DFT results

* TiAu2 (space group P4/nmm): r2SCAN meta-GGA DOS near EF (about ±0.2 eV) 0.434 states/eV per atom, unscreened plasma energy averaged over polarisation directions 4.067 eV, intraband plasma frequency ωp (E ∥ ab) 4.587 eV, c-axis Drude plasma frequency 2.744 eV, ρ × λ (directional average) 15.18 10⁻¹⁶ Ω m², bulk resistivity × MFP, basal plane 11.98 10⁻¹⁶ Ω m²
* Pd8Te (space group I4/mmm): r2SCAN meta-GGA DOS near EF (about ±0.2 eV) 0.980 states/eV per atom